| formula | symmetry | method | formation energy per atom [eV atom⁻¹] |
|---|---|---|---|
| tetragonal Ce10Co2Si5 | I422, No. 97 | r²SCAN | -0.5 |
| tetragonal Hf2OsPtSb2 | I-42d, No. 122 | rev-vdW-DF2 | -0.7 |
| monoclinic La2CeO5 | P2_1/m, No. 11 | r²SCAN | -3.7 |
| rhombohedral KInMo2O8 | R-3, No. 148 | r²SCAN | -2.1 |
| tetragonal BaCu6As2 | P4/mmm, No. 123 | r²SCAN | -0.3 |
| orthorhombic LiCuSe | Pnma, No. 62 | r²SCAN | -0.7 |
| tetragonal Rb2CoCrO4 | I-4, No. 82 | r²SCAN | -1.8 |
| Ba3NiO4 | I4/mmm | r2SCAN+U | -2.2 |